Calculated properties

Crystal & Space group & Functional & Remark & Mixing energy relative to Sn$_{3}$GeSe$_{8}$ and Pb$_{3}$GeSe$_{8}$ in the P2/m structure [meV/atom] \\
\hline
ordered Sn$_{0.5}$Ge$_{0.5}$PbSe$_{4}$ & P2/m, no. 10 & rVV10 & doubtful: the cell and its end members may not have kept one structure & -3.704 \\